Calculated properties

Calculations on Ca3Mn2CoRu3P6 (space group F222) with DFT-PBEsol yield a formation energy of -0.91 eV/atom.
Calculations on RuRh2Co2 (space group P3m1, No. 156) with optB88-vdW yield a formation energy of 0.08 eV/atom.
Calculations on SrPdZn (space group Pnma, No. 62) with r²SCAN+D3(BJ) yield a formation energy of -0.56 eV/atom.
Calculations on In5Ga3Te2Se4S2 (space group Pm) with DFT-r2SCAN (remark: doubtful: it includes the strain energy of another functional's geometry) yield a formation energy of -0.60 eV/atom.
Calculations on BaSrNH (space group Cm, No. 8) with optB88-vdW (remark: doubtful: it includes the strain energy of another functional's geometry) yield a formation energy of -0.75 eV/atom.
With HSE06+D3(BJ), we obtain for a sheet of WReTe4 (space group P-1) (1 layer) (remark: doubtful: it includes the strain energy of another functional's geometry) a formation energy of 0.09 eV/atom.
Calculations on Ti2NbAl3 (space group Cmmm) with PET-OMat-S (machine-learned potential) yield a formation energy of -0.40 eV/atom.
With DFT-r2SCAN, we obtain for Mn3PtNi4 (space group Cmmm, No. 65) a formation energy of -0.27 eV/atom.
Calculations on MgBe2Zn2S5 (space group R3m, No. 160) with DFT-r2SCAN yield a formation energy of -1.16 eV/atom.
Calculations on HfTi3C2As2 (space group P3m1, No. 156) with TM (remark: doubtful: it includes the strain energy of another functional's geometry) yield a formation energy of -1.01 eV/atom.
With MS1, we obtain for Zr2AuGe2 (space group P4/mbm, No. 127) (remark: doubtful: it includes the strain energy of another functional's geometry) a formation energy of -0.75 eV/atom.
With DFT-r2SCAN, we obtain for Mn9SiGe2 (space group P-3m1, No. 164) a formation energy of -0.10 eV/atom.
With DFT-HSE06, we obtain for Pb3O4 (space group P21/c) (remark: doubtful: it includes the strain energy of another functional's geometry) a formation energy of -0.97 eV/atom. In experiments on Pb3O4 (tetragonal, P42/mbc), the formation enthalpy is -1.088 eV/atom (298 K).
With rev-vdW-DF2, we obtain for Hf4ZrS10 (space group C2/m, No. 12) a formation energy of -1.73 eV/atom.
With PET-OMat-S (machine-learned potential), we obtain for Cu4ScInAl2S4Se4 (space group C2, No. 5) a formation energy of -0.73 eV/atom.
Calculations on Sc6S5 (space group C2/m, No. 12) with PET-OMat-S (machine-learned potential) yield a formation energy of -1.71 eV/atom.
Calculations on Be2Ge2PAs3 (space group C2, No. 5) with DFT-PBEsol yield a formation energy of -0.19 eV/atom.
With DFT-r2SCAN, we obtain for Sr3SiS (space group Imma) a formation energy of -1.13 eV/atom.
With OFR2, we obtain for Mg5Pt6Al (space group Immm, No. 71) (remark: doubtful: it includes the strain energy of another functional's geometry) a formation energy of -0.90 eV/atom.
Calculations on Sc6Cd5Si (space group Cmmm, No. 65) with DFT-r2SCAN yield a formation energy of -0.39 eV/atom.
Calculations on Cs2Tl3IBr4 (space group Cm, No. 8) with PET-MAD-S 1.6+D3(BJ) (machine-learned potential) yield a formation energy of -1.48 eV/atom.
With TM, we obtain for Cd2Hg2ZnS5 (space group Cm) (remark: doubtful: it includes the strain energy of another functional's geometry) a formation energy of -0.43 eV/atom.
With DFT-r2SCAN, we obtain for ZrNb3CN3 (space group P3m1, No. 156) a formation energy of -1.27 eV/atom.
With r²SCAN+D3(BJ), we obtain for a two-dimensional (2D) nanosheet of ZrSn2Se6 (space group R-3, No. 148) (layer number N = 1) a formation energy of -0.67 eV/atom.